PW91 gives the (10-10) surface of hcp Pd in P63/mmc (18.8 Å film) (remark: doubtful: it includes the strain energy of another functional's geometry) a surface energy of 1.37 J m⁻². As measured, Pd (fcc, Fm-3m) has a mean surface energy of 2.1 J/m². LDA gives the (110) surface of tetragonal N3 Ti2 Zr1 in I4/mmm (6.5 Å film) (remark: doubtful: it includes the strain energy of another functional's geometry) a surface energy of 1.68 J m⁻². GGA-PBEsol gives the (10-11) surface of trigonal Rh1 Ru2 in P-3m1 (11.0 Å film) (remark: doubtful: it includes the strain energy of another functional's geometry) a surface energy of 3.24 J m⁻². MACE-MPA-0 (machine-learned potential) predicts that the (11-20) surface of rhombohedral Cr1 Cu1 S2 in R3m (5.2 Å film) has a surface energy of 0.53 J m⁻². SevenNet-l3i5 (machine-learned potential) predicts that the (100) surface of β-Ga2O3 in C2/m (18.2 Å film) has a surface energy of 0.44 J m⁻². LDA gives the (110) surface of chalcopyrite CdGeAs2 (6.3 Å film) (remark: doubtful: it includes the strain energy of another functional's geometry) a surface energy of 0.69 J m⁻². GGA-PBE predicts that the (110) surface of MoSi2-type FeAl2 (10.5 Å film) (remark: doubtful: it includes the strain energy of another functional's geometry) has a surface energy of 1.87 J m⁻². r²SCAN predicts that the (110) surface of B2 RuAl in Pm-3m (10.5 Å film) (remark: doubtful: it includes the strain energy of another functional's geometry) has a surface energy of 2.43 J m⁻². revPBE predicts that the (100) surface of monoclinic O3 Si1 Zn1 in C2/m (14.9 Å film) (remark: doubtful: it includes the strain energy of another functional's geometry) has a surface energy of 1.46 J m⁻². SevenNet-0 (machine-learned potential) gives the (110) surface of CoNiAl2 in P4/mmm (8.2 Å film) a surface energy of 1.47 J m⁻². GGA-PBEsol predicts that the (110) surface of TaWMo2 in Fm-3m (4.5 Å film) (remark: doubtful: it includes the strain energy of another functional's geometry) has a surface energy of 3.11 J m⁻². PET-MAD-S 1.6 (machine-learned potential) gives the (100) surface of orthorhombic ordered In0.8Ga0.2Sb in Imm2 (9.1 Å film) a surface energy of 0.47 J m⁻².